First-principles data

formula & space group & theory & computed band gap E$_{g}$ [eV] \\
\hline
Fe2RuGe & F-43m & HSE06 hybrid DFT & 0.00 \\
zincochromite (zinc chromite) & - & HSE06 hybrid DFT & 4.59 \\
Rb3NpPu2Te6 & C2/m & HSE06 hybrid DFT & 2.00 \\
orthorhombic Br5 K2 U1 & Pnma & HSE06 hybrid DFT & 3.12 \\